We ran r2SCAN+rVV10 on the ligand transfer O* + BF3 → O-BF2* + F*, which hands F to a top Ga atom (originally bonded to 3 O) on bare β-Ga2O3(010) (1.37 nm² cell) (remark: the surface is metastable, as it has a lower form) and found that its interatomic F-Ga distance in the activated complex (bond made by the reaction) is 1.79 angstrom, its interatomic B-O distance in the activated complex (bond made by the reaction) is 1.37 angstrom, its B-F separation at the saddle point (bond broken in the reaction) is 2.13 angstrom and its lower bound on the imaginary frequency of the transition state is 146 cm^-1.